First-principles data

Compound; Symmetry; System; Functional; Remark; Result
CuCNS; P6₃mc, No. 186; Hf-on-Cu substitution (Hf_Cu), 1 out of 8; MS-B86bl; doubtful: it includes the strain energy of another functional's geometry; substitutional energy 2.04 eV
W2RuSe4; P-1; (010) surface, 13.2 Å film; r2SCAN; -; valence band maximum below the vacuum level 5.04 eV
Ca₂Ir₂InSn₃ (0 1 0) surface; Cm, No. 8; 6.5 Å thick film; HSE12s; -; vacuum work function 3.92 eV
Cu₆NbWTe₈; P-4m2, No. 115; neutral Nb-on-Te antisite defect (Nb_Te) (next to 3 Cu and 1 Nb), 32-atom supercell, referenced to the pure elements; PBEsol; -; E_f 4.27 eV
LaRhAsF (1 0 1) surface; P4/nmm, No. 129; 10.9 Å thick film; LDA; -; vacuum work function 2.87 eV
Ti3Mo2Pt; Cmmm; -; MACE-MPA-0 (machine-learned potential); -; "Hill shear modulus 55.38 GPa; E_Hill 149.9 GPa; isotropic Poisson ratio (VRH) 0.354; polycrystalline P-wave velocity 5.107 km/s; transverse acoustic velocity vT in polycrystalline form 2.430 km/s; Debye characteristic temperature from elastic data 325.3 K"
InAu₂Sb (1 0 0) surface; Pmmn, No. 59; 8.7 Å thick film; PBEsol; -; surface energy 0.75 J/m²
stannite-type Ag₂ZnSnS₄; -; Au-on-Ag substitution (Au_Ag), 1 out of 8; r2SCAN; -; substitutional energy 0.56 eV
RuIn₂BiO₈; Cmmm, No. 65; neutral O vacancy defect (Vac_O) (next to 1 Bi, 1 In and 1 Ru), periodic cell with 24 atoms; r2SCAN; -; "DOS within ~0.4 eV of EF 0.181 states/eV per atom; electron spin polarization in an energy window around EF 37.36 %"
Pb₃Sn₂SeTe₄ (1 0 0) surface; Imm2, No. 44; 4.5 Å thick film; PBEsol; -; surface energy 0.25 J/m²
MnCo₃PtNi₃; Pmm2, No. 25; Cu-on-Co substitution (Cu_Co) (next to 4 Co, 2 Mn, 4 Ni and 2 Pt), 1 out of 12; vdW-DF2; -; "DOS within ~0.4 eV of EF 1.412 states/eV per atom; electron spin polarization in an energy window around EF -15.93 %; total spin moment ms of the cell 33.43 μ_B; largest on-site spin moment 2.769 μ_B"
Ba₂Pd₆SiP; R-3m, No. 166; neutral interstitial P (Pᵢ), periodic cell with 30 atoms; r²SCAN+SOC; -; DOS within ~0.4 eV of EF 0.331 states/eV per atom